Calculated properties

Compound & Space group & System & Functional & Remark & Result \\
\hline
gas-phase dissociative ionization e⁻ + Ni(CO)3(NCMe) → Ni(CO)2(NCMe)⁺ (rearranged) + CO + 2 e⁻ & - & NCMe: acetonitrile & ωB97M-V//ωB97X-D3(BJ) & not checked against measurements; far from the other functionals; the double hybrid and the other functionals disagree & 0 K thermochemical threshold energy 7.07 eV \\
6-atom Bi nucleus on a Pt(111) substrate & - & lowest-energy isomer identified, without surface reaction & PBEsol & the same calculation in r2SCAN+rVV10 missed its lab check; a larger cell may hold a lower, longer shape & energy gain per atom on clustering of isolated adatoms (positive if clustering is favorable) -0.53 eV; energy required to detach a single atom from the cluster onto the bare surface as an isolated adatom -1.05 eV; per-atom atomisation energy of the adsorbed cluster into gas-phase atoms, leaving the clean slab 4.26 eV; dissociation energy into adsorbed 4-atom and 2-atom clusters -1.44 eV; dissociation energy into adsorbed 3-atom and 3-atom clusters -1.28 eV \\
reactant complex of the gas-phase protolysis WHCp2(OH) + H2O → WCp2(OH)2 + H2 & - & multiplicity = 1 & ωB97X-D3(BJ) & - & H–H distance (bond formed in the reaction) 4.01 Å; H–H Mayer bond order (bond formed in the reaction) 0.00 \\
wurtzite GaN & P6$_{3}$mc & F substituting for N next to Ca substituting for Ga, charge +1, atom: F with 3 Ga at 2.13 to 2.23 Å and 1 Ca at 2.22 Å, part of the defect & r2SCAN ΔSCF & such values missed their lab check, which had only other elements & ΔE$_{B}$(F 1s) relative to F_N (q = +2) -0.15 eV; initial-state F 1s binding-energy shift with respect to the F_N defect with charge +2 -0.43 eV; F 1s XPS shift due to final-state effects (referenced to fluorine substituting for nitrogen in the +2 charge state) 0.28 eV \\